* Ag1 Ca2 Si1 (space group Fm-3m, cubic): WC DOS near E<sub>F</sub> (about ±0.2 eV) 0.423 states/eV per atom, average electron speed at the Fermi level 5.404 10⁵ m/s
* Ir1 Mo2 Zn1 (space group P4/mmm, tetragonal): DFT-r2SCAN wavenumber of the lowest-lying optical phonon at the Brillouin zone centre (negative if imaginary) 94.32 cm^-1
* Ca1 Ir1 La1 Zn1 (space group Amm2, orthorhombic): DFT-PBEsol polycrystalline Poisson's ratio ν (Hill average) 0.315, longitudinal sound velocity v<sub>l</sub> (polycrystalline) 3.584 km s⁻¹, S-wave velocity of the polycrystalline material 1.862 km s⁻¹, Θ<sub>D</sub> (elastic) 216.0 K
* Mg1 Sn2 (space group C2/m, monoclinic), lattice fixed to that of InSn<sub>2</sub>: MS-PBEl DOS near E<sub>F</sub> (about ±0.2 eV) 0.546 states/eV per atom, average electron speed at the Fermi level 9.908 10⁵ m/s
* TaZnAl2 (space group I-4m2): DFT-r2SCAN (remark: without LO-TO splitting) highest-frequency Γ mode without LO–TO splitting 373 cm^-1
* B2 Co1 Pt1 (space group Amm2, orthorhombic), lattice fixed to that of CoNiB<sub>2</sub>: DFT-r2SCAN wavenumber of the lowest-lying optical phonon at the Brillouin zone centre (negative if imaginary) 257.5 cm^-1
* Ge1 O8 Si3 (space group P1, triclinic): DFT-HSE06 calculated bandgap energy 6.97 eV
* Cu2 Ge1 Mg1 Te4 (space group I-42m, tetragonal): DFT-r2SCAN calculated lowest direct bandgap 0.392 eV
* Ba1 Sn2 (space group Imma, orthorhombic): DFT-HSE06 wavenumber of the lowest-lying optical phonon at the Brillouin zone centre (negative if imaginary) 47.15 cm^-1
* Sc3AlN4 (space group Pm-3m), at 8 GPa: DFT-r2SCAN calculated bandgap energy 0.75 eV
* Ag2 Al1 (space group I4/mmm, tetragonal): vdW-DF3-opt2 wavenumber of the lowest-lying optical phonon at the Brillouin zone centre (negative if imaginary) 121.2 cm^-1
* rocksalt titanium(IV) carbide, uniaxial ε_[110] = +1.5%, ε<sub>⊥</sub> = 0: DFT-r2SCAN DOS near E<sub>F</sub> (about ±0.2 eV) 0.130 states/eV per atom, E<sub>strain</sub> 3.455 meV atom⁻¹, uniaxial stress (tension positive) 7.328 GPa
* Pt1 Rh2 V3 (space group P4/mmm, tetragonal): DFT-PBEsol (ρλ)_c 7.495 10⁻¹⁶ Ω m², polycrystalline Poisson's ratio ν (Hill average) 0.295, longitudinal sound velocity v<sub>l</sub> (polycrystalline) 6.114 km s⁻¹, S-wave velocity of the polycrystalline material 3.295 km s⁻¹, Θ<sub>D</sub> (elastic) 461.2 K
* silicon(IV) oxide (space group C2, monoclinic), uniaxial ε_[100] = +1.5%, ε<sub>⊥</sub> = 0: DFT-r2SCAN E<sub>strain</sub> 1.151 meV atom⁻¹, uniaxial stress (tension positive) 1.470 GPa
* In3 Te2 (space group C2/m, monoclinic): DFT (LDA) DOS near E<sub>F</sub> (about ±0.4 eV) 0.341 states/eV per atom
* Ag1 Au1 In2 Zr8 (space group C2/m, monoclinic): optB88-vdW DOS near E<sub>F</sub> (about ±0.4 eV) 0.952 states/eV per atom
* Cd2 Mg2 S3 Se1 (space group P1, triclinic): PET-MAD-S 1.6 (machine-learned potential) Voigt–Reuss–Hill shear modulus 17.42 GPa, E<sub>VRH</sub> 47.19 GPa, maximum zone-centre vibrational frequency of the computational cell 356.7 cm^-1, energy relative to the composition-weighted average of MgCdS<sub>2</sub> and MgCdSe<sub>2</sub> in their P1 forms 2.315 meV atom⁻¹, polycrystalline Poisson's ratio ν (Hill average) 0.355, longitudinal sound velocity v<sub>l</sub> (polycrystalline) 4.476 km s⁻¹
* Ba1 La2 Ru1 (space group R3m, rhombohedral): BEEF-vdW formation energy per atom -0.15 eV/atom
* Ag3 F1 O4 S1 (space group P-43m, cubic): DFT-HSE06 calculated lowest direct bandgap 3.778 eV, harmonic average of the effective mass of holes over crystal directions 1.269 m_e
* Cl6 K1 Rb2 Sc1 (space group R-3, rhombohedral): PET-OMat-S (machine-learned potential) bulk modulus B 15 GPa
* Nb2 P3 Ta1 (space group I4<sub>1</sub>md, tetragonal): DFT-r2SCAN lattice parameter a 3.332 Å, c lattice constant 34.36 Å, crystal density 8.003 g/cm³, mean nearest-neighbour (NN) spacing 2.536 Å
* Au1 Sb1 Sn1 (space group F-43m, cubic): OFR2 formation energy per atom 0.00 eV/atom
* Cu2 Ge1 (space group P-62m, hexagonal): DFT-r2SCAN calculated bandgap energy 0.00 eV
* carbon ditelluride (space group R-3c, rhombohedral): r2SCAN+D3(BJ) crystal density 4.269 g/cm³, mean nearest-neighbour (NN) spacing 1.904 Å, lattice parameter a 13.09 Å, c lattice constant 16.81 Å, mean distance between the Te site and its first-shell neighbors 1.904 Å